Crystal & Symmetry & Functional & Magnitude of the valence-band spin splitting [meV] & Coefficient α of the SOC-induced valence-band spin splitting [eV Å] & SOC-induced conduction-band spin splitting [meV] & Conduction-band spin-splitting coefficient α [eV Å] \\
\hline
CsBiCdTe$_3$ & Cmcm & r2SCAN+SOC & 0.00 & 0.00 & 0.00 & 0.00 \\
KCdPS$_4$ & P2$_1$/m & r2SCAN+SOC & 0.00 & 0.00 & 0.00 & 0.00 \\